Simulation summary

GaMnNi₂ (P4/mmm, no. 123) was studied in PBEsol+DMFT (remark: not the ground state), where its largest persistent d-electron local moment in the paramagnet equals 3.348 Bohr magnetons and its largest instantaneous d-electron local moment equals 3.530 Bohr magnetons.

B2 CoFe (Pm-3m) (+4.5% biaxial strain in the (110) plane) was studied in PBEsol+DMFT, where its largest persistent d-electron local moment in the paramagnet equals 2.414 Bohr magnetons and its largest instantaneous d-electron local moment equals 2.682 Bohr magnetons.

Within PBEsol+DMFT, Cs₂H₄Ni (I4/mmm, no. 139) is found to have a largest persistent d-electron local moment in the paramagnet of 0.000 Bohr magnetons and a largest instantaneous d-electron local moment of 0.795 Bohr magnetons.

Within PBEsol+DMFT, CrPt6Pb (P4/mmm) is found to have a largest persistent d-electron local moment in the paramagnet of 3.465 Bohr magnetons and a largest instantaneous d-electron local moment of 3.711 Bohr magnetons.